Simulation summary

| compound | symmetry | theory | surface energy [J/m²] |
|---|---|---|---|
| CaGa(1 5 0) slab | Cmcm | r2SCAN | 0.8 |
| TiMnPt2(1 1 1) slab | P4/mmm | r2SCAN | 1.8 |